Task: estimate the r²SCAN+rVV10 result for trigonal rubidium magnesium plutonium bromide (Rb3Mg2PuBr9) in P-3m1.
Answer: saturation magnetic polarisation Js 0.14 T and spin polarization at the Fermi level 89 %

Q: What does DFT-r2SCAN give for U3MnSb5 in P63/mcm?
A: The saturation magnetic polarisation Js is 0.60 T and the spin polarization at the Fermi level is 62 %.

Task: estimate the DFT-r2SCAN result for TaNbCrFe in P4mm.
Answer: saturation magnetic polarisation Js 0.21 T and spin polarization at the Fermi level 6 %

Q: What does r²SCAN+U give for trigonal sodium nickel indium chloride (NaNiInCl6) in P-31c?
A: The saturation magnetic polarisation Js is 0.11 T.

Task: estimate the r²SCAN+rVV10 result for Cs2CaPuBr6 in Fm-3m.
Answer: saturation magnetic polarisation Js 0.18 T

Q: What does r²SCAN+U give for Mn2O3F in Amm2?
A: The saturation magnetic polarisation Js is 1.36 T and the spin polarization at the Fermi level is 100 %.

Q: What does r²SCAN+rVV10 give for monoclinic Y6CTe2 in P21/c?
A: The saturation magnetic polarisation Js is 0.072 T and the spin polarization at the Fermi level is -6 %.

Task: estimate the r²SCAN+rVV10 result for orthorhombic thallium gold plutonium selenide (TlAuPuSe3) in Cmcm.
Answer: saturation magnetic polarisation Js 0.30 T

Task: estimate the DFT-r2SCAN result for orthorhombic lutetium plutonium oxide (LuPu2O6) in Immm.
Answer: saturation magnetic polarisation Js 0.73 T and spin polarization at the Fermi level 100 %

Task: estimate the r²SCAN+U result for trigonal NiSb2O6 in P321.
Answer: saturation magnetic polarisation Js 0.080 T

Task: estimate the r²SCAN+U result for triclinic Fe3Cu2P6TeO24 in P1.
Answer: saturation magnetic polarisation Js 0.10 T and spin polarization at the Fermi level 100 %

Q: What does DFT-r2SCAN give for tetragonal strontium palladium rhodium oxide (Sr8PdRh3O16) in I-4?
A: The saturation magnetic polarisation Js is 0.091 T and the spin polarization at the Fermi level is -100 %.

Q: What does DFT-r2SCAN give for orthorhombic lanthanum gallium germanide (La3Ga3Ge) in Imm2?
A: The saturation magnetic polarisation Js is 0.068 T and the spin polarization at the Fermi level is 29 %.

Q: What does DFT-r2SCAN give for Ni4Rh4Pt in I4/mmm?
A: The saturation magnetic polarisation Js is 0.79 T and the spin polarization at the Fermi level is -31 %.

Q: What does r²SCAN+U give for monoclinic rubidium strontium uranium oxide (Rb3Sr2UO6) in C2/m?
A: The saturation magnetic polarisation Js is 0.052 T.

Q: What does r²SCAN+U give for orthorhombic molybdenum oxide (MoO2) in Pnma?
A: The saturation magnetic polarisation Js is 0.65 T and the spin polarization at the Fermi level is 100 %.

Q: What does DFT-r2SCAN give for LaYMn2Si2C in Cm?
A: The saturation magnetic polarisation Js is 0.002 T and the spin polarization at the Fermi level is -3 %.

Task: estimate the DFT-r2SCAN result for tetragonal Ti-V-Ni compound Ti2VNi9 in P4/mmm.
Answer: saturation magnetic polarisation Js 0.11 T and spin polarization at the Fermi level 83 %

Q: What does DFT-r2SCAN give for tetragonal Mg-V-Sn compound MgVSn4 in I4/mcm?
A: The saturation magnetic polarisation Js is 0.23 T and the spin polarization at the Fermi level is -58 %.

Task: estimate the DFT-r2SCAN result for K2YbMoO4(PO4) in Ibca.
Answer: saturation magnetic polarisation Js 0.058 T

Task: estimate the DFT-r2SCAN result for orthorhombic Zr-Mn-Fe compound ZrMnFe in Imma.
Answer: saturation magnetic polarisation Js 0.92 T and spin polarization at the Fermi level -20 %

Q: What does DFT-r2SCAN give for Li7Nb12O24 in P-1?
A: The saturation magnetic polarisation Js is 0.057 T and the spin polarization at the Fermi level is -27 %.

Task: estimate the r²SCAN+rVV10 result for tetragonal rubidium potassium europium arsenide (RbKEu2As2) in P4mm.
Answer: saturation magnetic polarisation Js 0.75 T

Q: What does r²SCAN+U give for rhombohedral YbUB2O6 in R-3?
A: The saturation magnetic polarisation Js is 0.19 T and the spin polarization at the Fermi level is 100 %.